Calculated properties

## LiPZr2O6 (space group P4/mmm)
GGA-PBE results
volume: 14 Å³ per atom

## B2 LiMg (space group Pm-3m)
MACE-MPA-0 (machine-learned potential) results
volume: 20 Å³ per atom

## Sc2Ti2O7 (space group C2/m), +1.5% biaxial strain in the (010) plane
PET-OMat-S (machine-learned potential) results
volume: 14 Å³ per atom

## B2 TiZn (space group Pm-3m, No. 221)
GGA-PBE results
volume: 16 Å³ per atom

## orthorhombic Cd1 O8 S2 Sr1 (space group Amm2, No. 38)
SevenNet-l3i5 (machine-learned potential) results
volume: 14 Å³ per atom

## GeSiO4 (space group Cmmm), +3% biaxial strain in the (001) plane
PBE+D3 results
volume: 9 Å³ per atom

## cubic Pt1 Ti2 V1 (space group Fm-3m, No. 225)
PET-OMat-S (machine-learned potential) results
volume: 15 Å³ per atom

## trigonal Al1 N6 Sc2 Y3 (space group P3m1, No. 156), P3m1 order with 29% unlike pairs
GGA-PBE results
volume: 13 Å³ per atom

## cubic Al8 Co3 Ga1 Nd3 (space group Pm-3m, No. 221)
GGA-PBE results
volume: 18 Å³ per atom

## monoclinic Cs1 Ga6 Rb1 (space group Cm, No. 8)
GGA-PBEsol results
volume: 25 Å³ per atom

## tetragonal Ca2 Cr1 O6 Ti1 (space group P4/mmm, No. 123), at 12 GPa
PET-OMat-S (machine-learned potential) results
volume: 11 Å³ per atom

## GeSiN2O (space group Cm)
GGA-PBE results
volume: 13 Å³ per atom